With HSE06, we obtain for C3H14FInN2O6P2 in P-1, #2 a calculated band gap of 6.89 eV. Calculations on Y4Ge3Si in Pmm2, #25 with r2SCAN yield a Drude plasma energy ħΩ_p of 3.78 eV, a square root of the mean-square Fermi velocity of 5.28 ×10⁵ m/s, a ρλ of 18.6 ×10⁻¹⁶ Ω m², a lowest free-carrier plasma energy of 1.83 eV, a max. plasma freq. of 5.60 eV and a ρλ product along the best axis of 8.32 ×10⁻¹⁶ Ω m².